Al3 Ga1 P4 [P-43m], at T = 600 K | r²SCAN | cubic forces at classical thermal displacements percent of harmonic: 21 | four phonon percent of heat carrying phonons scattering: 12 | tunnelling percent of conductivity: 1
F8 Mn1 Y2 [C2/m], at T = 300 K | r²SCAN+U | cubic forces at classical thermal displacements percent of harmonic: 16 | four phonon percent of heat carrying phonons scattering: 12 | tunnelling percent of conductivity: 23
Cu2 S4 Sn1 Zn1 [P-42c], at T = 300 K | r²SCAN | cubic forces at classical thermal displacements percent of harmonic: 22 | four phonon percent of heat carrying phonons scattering: 16
Mg2HfO4 [C2/m], at 300 K | r²SCAN | cubic forces at classical thermal displacements percent of harmonic: 15 | four phonon percent of heat carrying phonons scattering: 9 | tunnelling percent of conductivity: 2
ZnMn2GeO6 [R3], at 300 K | r²SCAN+U | cubic forces at classical thermal displacements percent of harmonic: 14 | four phonon percent of heat carrying phonons scattering: 9 | tunnelling percent of conductivity: 5
Cd2SeS [P-4m2], at 300 K | r²SCAN+rVV10 | cubic forces at classical thermal displacements percent of harmonic: 24 | four phonon percent of heat carrying phonons scattering: 41 | tunnelling percent of conductivity: 1
Cr1 P1 S3 Te1 [C2/m], at T = 300 K | r²SCAN+rVV10 | cubic forces at classical thermal displacements percent of harmonic: 16 | four phonon percent of heat carrying phonons scattering: 11 | tunnelling percent of conductivity: 1
As3 Ba2 Ta1 [Cmcm], at T = 600 K | r²SCAN+rVV10 | cubic forces at classical thermal displacements percent of harmonic: 25 | four phonon percent of heat carrying phonons scattering: 10 | tunnelling percent of conductivity: 10
I1 Pa1 S2 [Pmmn], at T = 600 K | r²SCAN+rVV10 | cubic forces at classical thermal displacements percent of harmonic: 24 | four phonon percent of heat carrying phonons scattering: 19 | tunnelling percent of conductivity: 4
Eu1 Mg2 Sb2 [P-3m1], at T = 600 K | r²SCAN+rVV10 | cubic forces at classical thermal displacements percent of harmonic: 29 | four phonon percent of heat carrying phonons scattering: 21 | tunnelling percent of conductivity: 3
Lu2 O7 Ti2 [C2/m], at T = 600 K | r²SCAN | cubic forces at classical thermal displacements percent of harmonic: 21 | four phonon percent of heat carrying phonons scattering: 17 | tunnelling percent of conductivity: 18
Ag3NbTe2Se2 [Cmm2], at 300 K | r²SCAN+rVV10 | cubic forces at classical thermal displacements percent of harmonic: 21 | four phonon percent of heat carrying phonons scattering: 30 | tunnelling percent of conductivity: 2
L10 FePt [P4/mmm], at T = 600 K | r²SCAN | cubic forces at classical thermal displacements percent of harmonic: 22 | four phonon percent of heat carrying phonons scattering: 14 | tunnelling percent of conductivity: 2
Be1 Na2 Se2 [Ibam], at T = 300 K | r²SCAN | cubic forces at classical thermal displacements percent of harmonic: 24 | four phonon percent of heat carrying phonons scattering: 13 | tunnelling percent of conductivity: 9
Pd1 Se3 Si1 [C2/m], at T = 300 K | r²SCAN+rVV10 | cubic forces at classical thermal displacements percent of harmonic: 17 | four phonon percent of heat carrying phonons scattering: 14 | tunnelling percent of conductivity: 1
Bi1 K1 Mg1 [P4/nmm], at T = 300 K | r²SCAN+rVV10 | cubic forces at classical thermal displacements percent of harmonic: 21 | four phonon percent of heat carrying phonons scattering: 9 | tunnelling percent of conductivity: 1